crystal & system & functional & remark & length of the shortest adsorbate-to-surface I-Cu bond [Å] & length of the shortest adsorbate-to-surface Si-Cu bond [Å] & largest change in I-Si bond length on adsorption [Å] & largest change in Si-H bond length on adsorption [Å] \\
\hline
SiH$_2$I$_2$ adsorbed on the clean Cu(111) surface & molecularly adsorbed at 1.14 per nm² & r²SCAN+rVV10 & partly dissociated, with a bond stretched by over 18%; at best metastable, as a reacted form is lower in r2SCAN+rVV10 & 2.64 & 2.37 & 0.538 & 0.011 \\